Computed values

* hydroxylated m-HfO2(-111) (2.3 terminal OH and 2.3 μ-OH per nm²), band of the antisymmetric C-H stretch of CH3 bonded to C (3 modes per cell) at the reacting site after the step O-H* + GaEt3 → O-GaEt2* + C2H6, lateral cell size 1.3 nm²: rev-vdW-DF2 (remark: the product may have lower forms) mean length of the stretching bonds 1.103 Å
* diamond cubic Si (Fd-3m), O in an interstitial position paired with F in an interstitial position, N↑ − N↓ equivalent to 1 μB at q = 0 and 0 μB at q = -1, higher-lying local minimum at q = -1: r²SCAN (remark: one charge is never the lowest (negative U); one charge would lose its carrier to a band; this method missed its lab check) transition level above valence band (0/-1) 0.92 eV, transition level below conduction band (0/-1) -0.14 eV
* HfO4Zr (Pc), interstitial O paired with W substituting for Hf, polar orthorhombic phase, Hf and Zr in alternate (001) planes, charge +1, spin 1/2, about C1 symmetry, nucleus: Zr with 8 O at 2.13 to 2.46 Å, 4.4 Å from the atom with the most spin: DD-PBE0 on HSE06 geometries (remark: not checked against measurements; this charge is never the stable one) quadrupole coupling eQVzz/h of ⁹¹Zr 15.2 MHz
* Al- and V-codoped o-HfO2 (Pca2₁), Al at 3.12% and V at 3.12% of the cation sublattice, 0 GPa, one Hf30AlVO64 quasirandom supercell, spatially uniform +P to −P switching, tetragonal pathway: r²SCAN+rVV10 (remark: this method missed its lab check; the tetragonal structure is distorted; real films switch at far lower fields) intrinsic coercive field from the path's steepest slope (forward) 12.7 MV/cm, intrinsic coercive field from the path's steepest slope (backward) 14.0 MV/cm
* reaction Hf(N(CH3)2)2(NH2)(Cp)* → Hf(N(CH3)2)(NH2)(Cp)* + N(CH3)2* on Hf/N-terminated HfN(100): harmonic transition-state theory on optB88-vdW//rev-vdW-DF2 (remark: the same calculation in rev-vdW-DF2 missed its lab check on barriers) log10 of the forward rate constant in s⁻¹ (200 °C) 8.1, log10 of the forward rate constant in s⁻¹ (300 °C) 9.1, log10 of the forward rate constant in s⁻¹ (400 °C) 9.8, log10 of the backward rate constant in s⁻¹ (300 °C, per site at unit coverages) 3.7
* isolated Zn adatom on single-layer WS2: HSE06+D3(BJ)//r²SCAN+rVV10 (remark: the same calculation in r2SCAN+rVV10 missed its lab check on metal adatoms) adsorption energy from the free atom (negative if bound) -0.404 eV
* h-BN (P63/mmc), N-on-B antisite defect paired with C substituting for B, at the measured lattice, charge 0, spin 1/2, about C1 symmetry, nucleus: B with 3 N at 1.46 to 1.48 Å, 2.5 Å from the atom with the most spin: r²SCAN on HSE06 geometries (remark: in a test radical the isotropic part was over 25% off the all-electron value) isotropic ¹¹B hyperfine coupling a 16.8 MHz, axial ¹¹B hyperfine coupling b (A∥ = a + 2b) 3.52 MHz
* a-In–Ga–Zn–O with cation ratio In:Ga:Zn = 1:1:2, Zn atom (neighbours O at 1.97, 2.03, 2.03, 2.12 and 2.31 Å; nearest metal Zn at 2.99 Å; 2.79 Å from the defect) at an O vacancy (charge +2; the missing O was bonded to 4 In; nearest metals In at 2.3 Å, In at 2.4 Å, In at 2.4 Å, Zn at 2.8 Å and In at 3.3 Å): HSE06 ΔSCF on r²SCAN geometries (remark: not checked against measurements; a learned potential made the glass; includes a lasting rearrangement of the glass; without the cell's charged background, about 0.2 eV higher per unit of positive charge) core-level Zn 2p binding-energy shift (relative to its element's mean in the defect-free film) 0.32 eV